Calculated properties

Crystal; Symmetry; System; Theory; Remark; Result
Sr5Sn3; Fmmm; neutral vacancy on the Sr sublattice (5-fold site), 32-atom simulation cell; HSE06; doubtful: the moment doesn't fit the electron count, so bands are partly filled on this k-mesh; "calculated gap between the highest occupied and lowest unoccupied levels 0.000 eV; net spin magnetic moment per cell 2.25 μB; maximum local spin moment 0.183 μB"
CoAgCu4; P4mm; -; GGA-PBEsol; -; "polycrystalline transverse sound velocity 2.436 km s⁻¹; ΘD (elastic) 354.8 K"
Ca3Cu7Ga2; C2/m; neutral Cu-on-Ga antisite, 36-atom cell; GGA-PBEsol; -; N(E) within ~0.4 eV of EF 0.470 states/eV per atom
La5Ag4Cu; P4/mmm; (101) surface, 3.6 Å film; GGA-PBEsol; -; N(E) within ~0.2 eV of EF 1.688 states/eV per atom
Hf2TlC; P6_3/mmc; (10-10) facet, 14.3 Å thick; GGA-PBEsol; -; vacuum work function 3.67 eV
Ti4InSnC2; P-6m2; neutral vacancy on the Ti sublattice (site 1 of 2), 32-atom simulation cell; GGA-PBEsol; -; N(E) within ~0.4 eV of EF 0.405 states/eV per atom
Zr5AgSn3; P6_3/mcm; substitutional Al impurity at the Ag site, 1 of 4 replaced; PET-OMAD-S (machine-learned potential); -; substitution energy E_sub -0.92 eV
SrCa2Ir; Cmcm; -; mBEEF; doubtful: it includes the strain energy of another functional's geometry; heat of formation -0.15 eV atom⁻¹
Ba2RhPdGa; P4/nmm; (100) facet, 8.9 Å thick; HSE06; -; calculated energy gap 0.00 eV
La3YSi4; Amm2; -; r²SCAN; -; average nearest-neighbor distance around Y (CN = 6) 3.088 Å
MoAl; Fd-3m; -; HSE06; -; calculated energy gap 0.00 eV
GaAl2BP4; P3m1; (11-20) facet, 7.4 Å thick; HSE03; -; EA 3.76 eV
Sr6ZnBi2; P-62m; -; BEEF-vdW; -; N(E) within ~0.2 eV of EF 0.674 states/eV per atom
Cr3Fe2Ir4; Immm; -; r2SCAN+rVV10; "not the ground state; doubtful: the cell and its end members may not have kept one structure"; Fe5Ir4–Cr5Ir4 mixing energy (I4/mmm endmembers as reference) -5.249 meV atom⁻¹
ZrAu2Ga; -; (110)-oriented slab, film thickness ~9 Å; GGA-PBEsol; -; vacuum work function 4.71 eV
SnSiGe2; Pmc2_1; neutral vacancy on the Ge sublattice (site 4 of 4), 32-atom simulation cell; r²SCAN; -; "average nearest-neighbor outward relaxation at the defect site -0.562 Å; largest displacement of a host atom 2.436 Å"